Computed values

crystal  space group  system  method  remark  result
Sc2Zr2Se5S  Pm  -  HSE06  -  formation energy -1.73 eV/atom
Ti2GaN  P6_3/mmc  Sb_Ti, 1 in every 16 substituted  r²SCAN+D3(BJ)  -  substitution energy 5.12 eV
YScN2  R-3m  (10-10)-oriented surface, 4.8 Å thick film  r²SCAN+SOC  doubtful: it includes the strain energy of another functional's geometry  surface energy 3.07 J/m2
V4W  R-3m  (11-20) surface, 8.5 Å film  PBEsol  -  work function 4.85 eV
Hf3Ti2In3  P63/mcm  (10-10) surface, 14.2 Å film  HSE06  -  calculated band gap 0.00 eV
Sr2In2O5  C2/m  (100)-oriented surface, 19.2 Å thick film  PBEsol  -  electron affinity 2.70 eV
Y8CGe3Te4  R-3m  neutral Te vacancy (site 2 of 2), 32-atom cell, from the pure elements  r²SCAN+rVV10  -  formation energy 4.03 eV
Zr3C2S  P6_3/mmc  -  revTPSS  -  density of states within about 0.4 eV of the Fermi level 0.208 states/eV per atom
V4Ni2P3  Amm2  (010)-oriented surface, 10.5 Å thick film  PBEsol  -  calculated band gap 0.00 eV
W8Cr  I4/mmm  -  PBEsol  -  lowest optical phonon at the zone centre (negative if imaginary) 120.5 cm⁻¹
Mg6Pt5Ag  P2/m  (001)-oriented surface, 13.7 Å thick film  r2SCAN  -  work function 4.23 eV
Y2Ni2Sn  P4/mbm  (100)-oriented surface, 10.9 Å thick film  r2SCAN  -  surface energy 1.39 J/m2
NaGeBiTe3  P3m1  (11-20)-oriented surface, 10.8 Å thick film  HSE06  -  electron affinity 3.79 eV
Ni2CuIn  I-4m2  (100)-oriented surface, 9.3 Å thick film  LDA  doubtful: it includes the strain energy of another functional's geometry  surface energy 1.93 J/m2
chalcopyrite CdSiSb2  -  -  PBEsol  -  elastic constant C44 32.62 GPa; highest zone-centre vibration of the computed cell 332.2 cm⁻¹; Poisson's ratio (Hill average) 0.296; longitudinal speed of sound in a polycrystal 3.963 km/s; transverse speed of sound in a polycrystal 2.132 km/s; elastic Debye temperature 228.4 K
Be2C  Fm-3m  -  r2SCAN  -  bulk modulus 207 GPa